crystal & case & functional & remark & diffusion barrier of the F_CuV_Cu pair along [1̄01] [eV] & diffusion barrier of the F_CuV_Cu pair along [12̄1] [eV] \\
\hline
diffusion of F along the coincidence interface between Cu(111) and N-terminated TiN(111) & commensurate 4:3 interface supercell, rotated 30°, TiN strained -2.4%/-2.4% & PBEsol & the same calculation in r2SCAN missed its lab check; an idealized interface & 0.66 & 0.66 \\